Crystal & Space group & System & Functional & Result \\
\hline
Al$_2$NP & Pmn2$_1$ & -1.5% biaxial strain in the (001) plane & TPSS & strain-induced change in total energy 6.331 meV atom⁻¹; average in-plane stress (tensile positive) -4.653 GPa \\
rutile GeO$_2$ & P4$_2$/mnm & +1.6% uniaxial strain along [001], other dimensions held & GGA-PBEsol & strain-induced change in total energy 3.784 meV atom⁻¹; σ$_{uniaxial}$ (tensile > 0) 8.035 GPa \\
Bi$_2$OS$_2$ & P4/nmm & +2.25% shear strain between [001] and [100] & r2SCAN+D3(BJ)+SOC & strain-induced change in total energy 0.310 meV atom⁻¹; shear stress 0.262 GPa \\
Be$_2$Se$_4$TeZn$_3$ & R3m & -3% biaxial strain in the (11-20) plane, other dimensions held & GGA-PBEsol & strain-induced change in total energy 20.38 meV atom⁻¹; average in-plane stress (tensile positive) -5.457 GPa \\